Calculated properties

| Crystal | Symmetry | Case | Theory | Remark | Result |
|---|---|---|---|---|---|
| interstitial O near the interface of SiO2 on the polar faces of Al0.25Ga0.75N | - | 0.5 Å into the amorphous SiO2 from interface 2, the N face, (000-1), of Al0.25Ga0.75N against SiO2, bonded to 1 Ga + 1 Si at charge +2, bonded to 1 Ga + 1 Si at charge -2 | HISS | one site in one model; includes a wider rearrangement of the stack; the defect moves or rebonds away from this site; not converged with the cell's size; the same calculation in HSE06 missed its lab check | thermodynamic charge transition level ε(+2/+1) referenced to the Al₀.₂₅Ga₀.₇₅N valence band maximum 0.53 eV |
| reaction Ru(acac)2(CO)2* → Ru(CH3C(O)CHC(CH2)O)(acac)(CO)2* + H* on Ru(10-15) precovered with 1.2 acac per nm² | - | 1.69 nm² cell, acac: acetylacetonate | r2SCAN+rVV10//rev-vdW-DF2 | the same calculation in rev-vdW-DF2 missed its lab check on clean surfaces' barriers; any barrier to entering the layer is left out | transition-state energy relative to the gas-phase reactant -3.68 eV |
| clean GaN(101̄0) | - | etch step NF3(g) → 3 F (each on 1 Ga) + N (on 1 N), which frees N2, with the surface's Ga-N formed, and Ga-N and Ga-N parted (NF3 breaking its N-F bond), 0.99 nm² surface cell | r2SCAN+rVV10 | charges from the smooth valence density | total QTAIM charge of the gas-derived atoms at the transition state -0.10 e; summed Bader partial charge of the atoms supplied by the gas (after reaction, before product desorption) -1.96 e |
| single Al adatom on Al(111) with a 3:1 Al:Ag mixed surface layer | - | - | transition-state theory on r2SCAN+rVV10 | not checked against measurements; the added element's arrangement is assumed | k_hop per path along the easiest direction (T = 25 °C) 4.4e+08 s⁻¹; k_hop per path along the easiest direction (T = 100 °C) 2.8e+09 s⁻¹; k_hop per path along the easiest direction (T = 250 °C) 2.3e+10 s⁻¹; k_hop per path along the easiest direction (T = 400 °C) 7.6e+10 s⁻¹ |
| monoclinic hafnium oxide | P2₁/c, No. 14 | Se at the O position, neutral defect at a three-coordinate O site, Se displaced from the site on relaxation, 1×10²⁰ defects per cm³ | r2SCAN + T-matrix and Boltzmann transport | this method missed its lab check; the host's anharmonic force constants fit less well than usual | average phonon-defect scattering rate at 1.5 THz due to the mass difference only 0.21 ns⁻¹; average phonon-defect scattering rate at 2 THz due to the mass difference only 0.88 ns⁻¹; average phonon-defect scattering rate at 3 THz due to the mass difference only 21 ns⁻¹; average phonon-defect scattering rate at 4 THz due to the mass difference only 14 ns⁻¹; average phonon-defect scattering rate at 6 THz due to the mass difference only 29 ns⁻¹; average phonon-defect scattering rate at 8 THz due to the mass difference only 43 ns⁻¹ |
| AlH(CH₃)₂···PH₃ precursor complex on the gas-phase protolysis pathway to AlH(CH₃)(PH₂) + CH₄ | - | spin multiplicity 1 | ωB97X-D3(BJ) | - | Al-C bond length (bond that breaks during the reaction) 1.97 Å; MBO of the Al–C bond that breaks in the reaction 1.04; H-P bond length (bond that breaks during the reaction) 1.41 Å; MBO of the H–P bond that breaks in the reaction 0.96; r(Al–P) for the bond made in the reaction 2.54 Å; bond order (Mayer) of the Al–P bond formed on going from reactants to products 0.42 |
| Si on Hf's site near the interface of HfO2 on Si(001) | - | 3.1 Å into the amorphous HfO2 from interface 1, the upper (001) face of Si against HfO2, at a site bonded to 6 O, Fermi level at the VBM of Si, against Si and hcp Hf | DFT-HSE06 | one site in one model; a hybrid's energy for a metal is a doubtful reference; not checked against measurements | E_form(q = 0) 2.75 eV |
| amorphous oxide with a metal composition of In:Ga:Zn = 3:2:1 | - | Ga atom (bonded to 5 O at 1.91 to 2.01 Å), quenched sample no. 5, free of defects | DFT-r2SCAN | such values missed their lab check; a learned potential made the glass | ⁷¹Ga C_Q 18.3 MHz; asymmetry parameter η of the electric field gradient tensor 0.65 |
| dangling bond of Ge3≡Ge• type near the Ge(001)/HfO₂ interface | - | 0.7 Å into the Ge from interface 2, the lower (001) face of Ge against HfO2, total charge 0, reaction: among the atoms of Ge• + HCl, a step that breaks Ge-Ge, Hf-O and O-H and forms Ge-H and Hf-Cl | r2SCAN+rVV10 | one path at one site in one model; a more direct path may be much lower; more than one step, with one saddle converged; r2SCAN's zero-point terms may not suit the hybrids; not checked against measurements | transition-state energy, ETS, with the bare neutral dangling bond and HCl in the gas phase as the energy zero 0.14 eV |
| clean GaP(110) | - | etch step *GaF2 + F2(g) → *GaF2-F + F (on 1 P), where F is shared with Ga (F2 splitting its F-F bond; once the site has reacted with 2 F2), 1.25 nm² surface cell | r2SCAN+rVV10 | the molecule first splits at other atoms; the saddle covers only a later part of the step | Ga-F distance at the transition state (a bond that the reaction forms) 2.30 Å; scissile F–F bond length in the transition-state geometry 2.82 Å |
| OH-saturated 4H-SiC(0001), each outermost Si carrying one OH | - | ordered monolayer of the silanetriol C11H27NO3Si (O-H* + R-Si(OH)3 → O-Si(OH)2R* + H2O, R = 11-aminoundecyl), 4.07 molecules/nm², 1 per cell | r2SCAN+rVV10 on rev-vdW-DF2 geometries | this kind of calculation missed its lab check; on the hexagonally stacked one of this polytype's two terraces; such changes were mostly too negative; the silanes aren't cross-linked; the uncoated slab has two close forms, which differ in work function | coating-induced work function change Δφ from the vacuum level shift under flat-band conditions -0.25 eV |
| dissociation of adsorbed SiH₂F₂ into adsorbed SiH₂F and F on Ni/Si-terminated NiSi(010) (b < a < c setting) | - | - | harmonic transition-state theory on optB88-vdW//rev-vdW-DF2 | the same calculation in rev-vdW-DF2 missed its lab check on barriers | log10(k1/s⁻¹), forward step, T = 200 °C 4.7; log10(k1/s⁻¹), forward step, T = 300 °C 6.1; log10(k1/s⁻¹), forward step, T = 400 °C 7.1; log10 of the probability of reaction per surface impingement from the gas at 300 °C -4.6 |
| gallium zinc oxide (amorphous, 1 Ga per 2 Zn) | - | O atom (neighbours Ga at 1.84 Å (which has 4 O), Ga at 1.88 Å (3 O), Ga at 1.92 Å (4 O); 3.19 Å from the defect) at an O vacancy holding one H (charge 0; as H on metal; the missing O was bonded to 1 Ga and 2 Zn; nearest metals Zn at 1.2 Å, Ga at 1.7 Å, Zn at 2.5 Å, Zn at 3.3 Å and Ga at 3.4 Å) | LAK on r2SCAN geometries | a learned potential made the glass; it may ionize in a larger cell; this form is never the stable one in HSE06 | s-orbital spin population in the atom's PAW sphere 0.004 electrons; np↑ − np↓ within the atomic PAW sphere 0.038 electrons |
| 6-atom Fe cluster on clean Si(100), p(2×2) asymmetric-dimer reconstruction | - | lowest-lying isomer found, unreacted with the support | rev-vdW-DF2 | the same calculation in r2SCAN+rVV10 missed its lab check; an atom lies within the surface; the lowest form lies wholly beneath the top layer; includes a change of depth between the clusters; the intact adatom is only metastable; a larger cell may hold a lower, longer shape; rests on an intact structure that is metastable against reacting with the surface; a cluster reacted with the surface in this method; its magnetic state differs between methods; the flat form isn't level | single-atom removal energy, referenced to an isolated adatom on the surface 2.43 eV |
| indium gallium oxide (amorphous, 1 In per 2 Ga) | - | O atom (bonded to 1 In and 2 Ga; 2.51 Å from the defect) at interstitial H (charge -1; as H on metal; nearest metals Ga at 1.6 Å, Ga at 2.0 Å, Ga at 2.9 Å, Ga at 3.0 Å and In at 3.1 Å) | HSE06 on r2SCAN geometries | such values missed their lab check; a learned potential made the glass; usually not the lowest form at this charge | electric quadrupole coupling constant C_Q of the O-17 nucleus 5.52 MHz |
| reaction AlI3* → AlI2* + I* on Al-terminated θ-CuAl2(001) precovered with 1.1 iPr-amd per nm² | - | 1.83 nm² cell, iPr-amd: N,N'-diisopropylacetamidinate | rev-vdW-DF2 | this method missed its lab check on clean surfaces' barriers; the surface itself rearranges; the layer rearranges into a higher form than its reference, and a lower one may exist; the clean surface's value is doubtful; the clean surface's cell may differ in width | change in transition-state energy from the clean surface, with both energies relative to the gas -0.09 eV |